Calculated properties

r2SCAN gives fcc scandium trihydride an enthalpy of formation of -0.49 eV/atom.
r²SCAN+rVV10 predicts that ordered Zr0.5Ti0.5Cl3 (C2) has a calculated density of 2.99 g cm⁻³, an energy above the convex hull of competing phases of -22 meV/atom and an E_coh per atom of 4.43 eV/atom.
PBE predicts that Mg2U2N5 (Cmmm) has a maximum local magnetic moment of 0.40 μ_B, a volume magnetization μ_0M of 0.08 T, a modulus of the electron spin polarization P(E_F) of 100 % and a min(E_non-FM) − E_FM of 1 meV per magnetic atom.
PBE gives LiPbBO3 (P3) a calculated density of 4.69 g cm⁻³, an energy above the convex hull of competing phases of 10 meV/atom and an E_coh per atom of 5.31 eV/atom.
r²SCAN+rVV10 predicts that TlMgBr3 (Pnma) has a net magnetic moment μ of 0.00 Bohr magnetons per atom.
r²SCAN+rVV10 gives Mg3NiO4 (Pm-3m) a net magnetic moment μ of 0.00 Bohr magnetons per atom.
PBE gives brownmillerite Sr2In2O5 (Ima2) a calculated density of 5.56 g cm⁻³, an energy above the convex hull of competing phases of 28 meV/atom and an E_coh per atom of 4.69 eV/atom.
r2SCAN gives KPt2Te3 (R-3m) an enthalpy of formation of -0.68 eV/atom.